Within transition-state theory on HSE06-D3(BJ)//r2SCAN+rVV10 with a ωB97M-V cluster correction, the reaction Si-H* + ZrI4 → Si-ZrI3* + HI (ligand exchange on a hydrogen-ended surface) on Si(100)-2×1 slab with the dangling bond of every dimer atom saturated by one H (1.18 nm² cell) (remark: not checked against measurements) is found to have a log10 of the rate constant of crossing the barrier in s⁻¹ (from the adsorbed state, 300 °C) of -3.5 and a log10 of the rate constant of crossing the barrier in s⁻¹ (from the adsorbed state, 400 °C) of -1.2. The reaction O-H* + AlMe3 → O-AlMe2* + CH4 (first ligand exchange) on α-quartz SiO<sub>2</sub>(0001) terminated by geminal silanols at 9.7 per nm² (1.44 nm² cell) was studied in transition-state theory on HSE06-D3(BJ)//r2SCAN+rVV10 (remark: r2SCAN+rVV10 missed its lab check on barriers), where its log10 of the rate constant of crossing the barrier in s⁻¹ (from the adsorbed state, 300 °C) equals 7.7 and its log10 of the rate constant of crossing the barrier in s⁻¹ (from the adsorbed state, 400 °C) equals 8.4. The reaction GaCH3* → Ga* + CH3* (decomposition of an adsorbed fragment; the group's CH3 moves to a surface Ge atom that is two bonds from its site) bridging the two atoms of one dimer (Ge and Ge) on otherwise clean Ge(001)-2×1 (2.56 nm² cell) was studied in transition-state theory on RPBE//r2SCAN+rVV10 (remark: r2SCAN+rVV10 missed its lab check on barriers; the surface rearranged as it relaxed), where its log10 of the rate constant of crossing the barrier in s⁻¹ (from the start of the path, 300 °C) equals 4.8, its log10 of the rate constant of crossing the barrier in s⁻¹ (from the start of the path, 400 °C) equals 6.0 and its log10 of the rate constant of crossing the barrier in s⁻¹ (from the start of the path, 500 °C) equals 6.8.